First-principles data

Co2Sn3Te3 [R-3] / r2SCAN meta-GGA / electronic permittivity by r2SCAN 25.02
GdAu3O6 [P-3] / HSE06, on the structure from PBE0 / electronic permittivity in HSE06 5.46
ordered In0.5Al0.5Te [R3m] / HSE06 hybrid DFT / computed least direct gap 1.61 eV / computed band gap with spin-orbit coupling 1.13 eV
Pt2TiO6 [P42/mnm], (111) surface / r²SCAN+U (remark: may be polar) / surface energy 1.80 J/m2
Ga8Ge2As8H9Cl8F [P3m1] / an independent-particle absorption spectrum (r²SCAN, shifted to HSE06's gap) / computed height of the onset of absorption above the band gap 0.06 eV / birefringence at 589 nm 0.737 / refractive index at 589 nm 2.59
NaCa2AlSe4 [Pmn21] / r2SCAN meta-GGA / largest coupling of a longitudinal thickness vibration 1.4 % / largest longitudinal piezoelectric strain coefficient 4.2 pC/N / largest longitudinal piezoelectric stress coefficient 0.30 C/m² / largest transverse coefficient e31,f of a clamped film 0.13 C/m² / largest longitudinal piezoelectric voltage coefficient 45.0 mV m/N / largest harvesting figure e31,f²/ε 0.2 GPa
Mo2O3N [P21] / r2SCAN meta-GGA / net magnetic moment 0.00 μB/atom
MgHf3B8 [Pmmm] / r2SCAN meta-GGA / volume 9.8 Å³/atom